Simulation summary

Ba$_2$Ir$_4$In$_{13}$ (Cmc2$_1$, No. 36) was studied in r²SCAN, where its indium 5p occupation number per atom equals 2.1 and its In 5p-band center vs. E$_F$ (occupied states) equals -3.31 eV.
BaRhAgSb$_2$ (P4/nmm, No. 129) was studied in r2SCAN+rVV10, where its barium 5p occupation number per atom equals 6.0, its Ba 5p-band center vs. E$_F$ (occupied states) equals -13.35 eV, its rhodium 4d occupation number per atom equals 8.5, its Rh 4d-band center vs. E$_F$ (occupied states) equals -2.49 eV, its silver 4d occupation number per atom equals 9.8 and its Ag 4d-band center vs. E$_F$ (occupied states) equals -4.78 eV.
Within r²SCAN, Cr3Si4 (I4/mmm) is found to have a chromium 3d occupation number per atom of 5.5, a Cr 3d-band center vs. E$_F$ (occupied states) of -2.31 eV, a silicon 3p occupation number per atom of 2.7 and a Si 3p-band center vs. E$_F$ (occupied states) of -5.08 eV.
La$_4$InSnN (Cmcm, No. 63) was studied in r²SCAN, where its lanthanum 5d occupation number per atom equals 1.8, its La 5d-band center vs. E$_F$ (occupied states) equals -1.91 eV, its lanthanum 4f occupation number per atom equals 0.2, its La 4f-band center vs. E$_F$ (occupied states) equals -1.78 eV, its indium 5s occupation number per atom equals 1.2 and its In 5s-band center vs. E$_F$ (occupied states) equals -5.18 eV.
Within r²SCAN, Ca$_2$Ir$_4$CuGe$_3$ (P-4m2, No. 115) is found to have an iridium 5d occupation number per atom of 8.3, an Ir 5d-band center vs. E$_F$ (occupied states) of -2.83 eV, a copper 3d occupation number per atom of 9.7, a Cu 3d-band center vs. E$_F$ (occupied states) of -2.85 eV, a germanium 4s occupation number per atom of 1.5 and a Ge 4s-band center vs. E$_F$ (occupied states) of -9.60 eV.
Within r2SCAN+rVV10, PaSBr$_3$ (C2/m, No. 12) is found to have a protactinium 6d occupation number per atom of 2.6, a protactinium 5f occupation number per atom of 1.7, an occupied Pa 5f band center relative to the valence band maximum of -1.19 eV, a sulfur 3p occupation number per atom of 4.2, an occupied S 3p band center relative to the valence band maximum of -1.33 eV and a bromine 4p occupation number per atom of 5.1.
Sr2Ni2Cu15 (R-3m) was studied in r²SCAN, where its nickel 3d occupation number per atom equals 9.0, its Ni 3d-band center vs. E$_F$ (occupied states) equals -1.27 eV, its copper 3d occupation number per atom equals 9.8 and its Cu 3d-band center vs. E$_F$ (occupied states) equals -3.05 eV.
La$_3$NiAg (C2/m, No. 12) was studied in r²SCAN, where its lanthanum 5d occupation number per atom equals 2.4, its La 5d-band center vs. E$_F$ (occupied states) equals -1.41 eV, its lanthanum 4f occupation number per atom equals 0.2, its La 4f-band center vs. E$_F$ (occupied states) equals -1.28 eV, its nickel 3d occupation number per atom equals 8.8 and its Ni 3d-band center vs. E$_F$ (occupied states) equals -2.08 eV.
Within r2SCAN+rVV10, C$_8$H$_9$BrF$_3$NO (P1, No. 1) is found to have a nitrogen 2p occupation number per atom of 3.7, an occupied N 2p band center relative to the valence band maximum of -5.49 eV, a bromine 4p occupation number per atom of 5.1, an occupied Br 4p band center relative to the valence band maximum of -1.93 eV, a fluorine 2p occupation number per atom of 5.1 and an occupied F 2p band center relative to the valence band maximum of -6.02 eV.
CaGa3 (P63/mmc) was studied in r²SCAN, where its gallium 4s occupation number per atom equals 1.2, its Ga 4s-band center vs. E$_F$ (occupied states) equals -5.54 eV, its gallium 4p occupation number per atom equals 2.2 and its Ga 4p-band center vs. E$_F$ (occupied states) equals -3.08 eV.
LaMnAl$_{11}$ (C2/m, No. 12) was studied in r²SCAN, where its lanthanum 5d occupation number per atom equals 2.4, its La 5d-band center vs. E$_F$ (occupied states) equals -2.67 eV, its lanthanum 4f occupation number per atom equals 0.2, its La 4f-band center vs. E$_F$ (occupied states) equals -1.25 eV, its manganese 3d occupation number per atom equals 5.9 and its Mn 3d-band center vs. E$_F$ (occupied states) equals -2.34 eV.
Within r²SCAN, Y$_4$Se$_7$ (P-42m, No. 111) is found to have an yttrium 4d occupation number per atom of 1.8, a selenium 4p occupation number per atom of 4.6 and a Se 4p-band center vs. E$_F$ (occupied states) of -3.60 eV.
Within r2SCAN+rVV10, Ba$_{10}$Bi$_3$Sb$_3$ (P-62m, No. 189) is found to have an antimony 5s occupation number per atom of 1.8, an occupied Sb 5s band center relative to the valence band maximum of -8.49 eV, an antimony 5p occupation number per atom of 4.9 and an occupied Sb 5p band center relative to the valence band maximum of -1.71 eV.
Within r²SCAN, SrRh$_2$GaSn (P4/nmm, No. 129) is found to have a tin 5s occupation number per atom of 1.4, a Sn 5s-band center vs. E$_F$ (occupied states) of -7.98 eV, a tin 5p occupation number per atom of 2.9 and a Sn 5p-band center vs. E$_F$ (occupied states) of -3.05 eV.
Gd$_2$MgRhO$_6$ (P2$_1$/c, No. 14) was studied in r²SCAN, where its gadolinium 5d occupation number per atom equals 1.2, its Gd 5d-band center vs. E$_F$ (occupied states) equals -3.77 eV, its gadolinium 4f occupation number per atom equals 7.1, its Gd 4f-band center vs. E$_F$ (occupied states) equals -3.38 eV, its rhodium 4d occupation number per atom equals 7.0 and its Rh 4d-band center vs. E$_F$ (occupied states) equals -3.38 eV.
Within r²SCAN, Sr$_2$Ag$_2$In (C2/m, No. 12) is found to have a silver 4d occupation number per atom of 9.9, an Ag 4d-band center vs. E$_F$ (occupied states) of -4.98 eV, an indium 5s occupation number per atom of 1.6, an In 5s-band center vs. E$_F$ (occupied states) of -5.30 eV, an indium 5p occupation number per atom of 2.8 and an In 5p-band center vs. E$_F$ (occupied states) of -1.90 eV.
Within r²SCAN, ZrZn$_2$Ga (P4/mmm, No. 123) is found to have a zirconium 4d occupation number per atom of 3.7, a Zr 4d-band center vs. E$_F$ (occupied states) of -1.95 eV, a zinc 3d occupation number per atom of 9.9, a Zn 3d-band center vs. E$_F$ (occupied states) of -7.31 eV, a gallium 4s occupation number per atom of 1.3 and a Ga 4s-band center vs. E$_F$ (occupied states) of -6.54 eV.
TlBa2PaO6 (C2/m) was studied in r²SCAN, where its protactinium 6d occupation number per atom equals 1.8, its occupied Pa 6d band center relative to the valence band maximum equals -2.94 eV, its protactinium 5f occupation number per atom equals 1.6, its occupied Pa 5f band center relative to the valence band maximum equals -1.80 eV, its oxygen 2p occupation number per atom equals 4.9 and its occupied O 2p band center relative to the valence band maximum equals -1.94 eV.
Within r²SCAN, Sc$_2$Ni$_4$GaGe$_3$ (P-4m2, No. 115) is found to have a gallium 4p occupation number per atom of 2.4, a Ga 4p-band center vs. E$_F$ (occupied states) of -4.03 eV, a germanium 4s occupation number per atom of 1.4, a Ge 4s-band center vs. E$_F$ (occupied states) of -9.41 eV, a germanium 4p occupation number per atom of 3.2 and a Ge 4p-band center vs. E$_F$ (occupied states) of -3.70 eV.
FeAlSi (I4mm, No. 107) was studied in r²SCAN, where its iron 3d occupation number per atom equals 7.1, its Fe 3d-band center vs. E$_F$ (occupied states) equals -2.60 eV, its aluminum 3p occupation number per atom equals 2.2, its Al 3p-band center vs. E$_F$ (occupied states) equals -5.64 eV, its silicon 3p occupation number per atom equals 2.9 and its Si 3p-band center vs. E$_F$ (occupied states) equals -5.30 eV.
YMgFe (C2/m, No. 12) was studied in r²SCAN, where its yttrium 4d occupation number per atom equals 2.4, its Y 4d-band center vs. E$_F$ (occupied states) equals -1.56 eV, its iron 3d occupation number per atom equals 6.9 and its Fe 3d-band center vs. E$_F$ (occupied states) equals -2.31 eV.
YSc2Fe (P4/mmm) was studied in r²SCAN, where its yttrium 4d occupation number per atom equals 2.2, its Y 4d-band center vs. E$_F$ (occupied states) equals -0.96 eV, its scandium 3d occupation number per atom equals 1.8, its Sc 3d-band center vs. E$_F$ (occupied states) equals -1.26 eV, its iron 3d occupation number per atom equals 6.9 and its Fe 3d-band center vs. E$_F$ (occupied states) equals -1.85 eV.
Ti$_6$RhAl$_2$ (P-62m, No. 189) was studied in r²SCAN, where its titanium 3d occupation number per atom equals 2.9, its Ti 3d-band center vs. E$_F$ (occupied states) equals -1.30 eV, its rhodium 4d occupation number per atom equals 8.3, its Rh 4d-band center vs. E$_F$ (occupied states) equals -3.49 eV, its aluminum 3p occupation number per atom equals 2.6 and its Al 3p-band center vs. E$_F$ (occupied states) equals -2.33 eV.
Rb$_2$CuBrCl$_3$ (Aea2, No. 41) was studied in r2SCAN+U+rVV10, where its chlorine 3p occupation number per atom equals 5.7 and its occupied Cl 3p band center relative to the valence band maximum equals -1.85 eV.